DFT results

| compound | method | remark | result |
|---|---|---|---|
| the gas-phase oxidative addition IrCl3 + NH3 → IrH(NH2)Cl3 | ωB97M-V//ωB97X-D3(BJ) | this method missed its lab check on activation energies; spin-contaminated; strong spin-orbit coupling is left out | enthalpy of activation at 298 K (singlet pathway, from separated reactants) 13.2 kJ/mol |
| gas-phase reaction Ga(NMe2)3 + HF → GaF(NMe2)2 + HNMe2 | r2SCAN-D4//PBE0-D3(BJ) | not checked against measurements; the reactants first form a complex; the barrier from the reactants' complex may be much higher | Δ‡H (one step, 298 K, from separated reactants) -54.1 kJ/mol |
| the gas-phase ligand exchange MoO2Cl2 + SiH2I2 → MoO2ClI + SiH2ClI | PW6B95-D3(BJ)//ωB97X-D3(BJ) | not checked against measurements | enthalpy of activation at 298 K (singlet pathway, from separated reactants) 81.3 kJ/mol |
| gas-phase reaction Hf(OEt)4 + H2O → Hf(OH)(OEt)3 + EtOH | r2SCAN-D4//PBE0-D3(BJ) | not checked against measurements; the saddle lies below the separated products; the reactants first form a complex; the barrier from the reactants' complex may be much higher | Δ‡H (one step, 298 K, from separated reactants) -21.6 kJ/mol |